Simulation summary

Within r2SCAN+U, LaCu3Ti4O12 (Im-3) is found to have a modulus of rigidity of 109 GPa and a tensile modulus of 280 GPa. Within r²SCAN, Ca₂Sr₂Ba₂H₇Cl₄F (Pccm) is found to have a net magnetic moment μ of 0.00 μB/atom. the (011̄) Ir₁₅TbLa₁₆O₄₈ surface (P1) was studied in r²SCAN (remark: may be polar), where its specific surface energy equals 1.33 J/m^2. La4Sc4PS10Cl (P1) was studied in r²SCAN, where its net magnetic moment μ equals 0.00 μB/atom. zinc-blende GaP was studied in G0W0@r2SCAN (with r2SCAN's spin-orbit coupling added), where its theoretical Eg^dir (G0W0+SOC) equals 2.94 eV and its lowest direct bandgap relative to the fundamental bandgap (one-shot GW with spin-orbit interaction) equals 0.56 eV. Mg2Ag7Ga3 (P-3m1) was studied in r²SCAN, where its theoretical bandgap energy equals 0.00 eV. Within r²SCAN, the (010) NiBaAs₂ surface (Cmcm) (no spin) is found to have an E_vac − EF of 3.90 eV. Within HSE06+D3, W₃O₁₂S (P2₁) is found to have a net magnetic moment μ of 0.00 μB/atom. Within r²SCAN, the (11-1) surface of FeSiB (C2/m) is found to have a specific surface energy of 1.80 J/m^2. Within r2SCAN+rVV10, SnS₂ (Fd3̄m) is found to have a calculated density of 4.36 g/cc, an energy above the convex hull of competing phases of -84 meV per atom and a cohesive energy Ec of 3.73 eV/atom. In the lab, SnS2 (P-3m1) shows a cohesive energy of 3.49 eV per atom (heats of formation). In the lab, SnS2 (α) shows a density of 4.5 g/cm³. Within GGA-PBEsol, the (114) Ni₂LiSi₂ surface (I4/mmm) (no spin) is found to have an E_vac − EF of 4.11 eV. Within r2SCAN+rVV10, GaBP₂ (I4̄2d) is found to have a modulus of rigidity of 96 GPa and a tensile modulus of 228 GPa.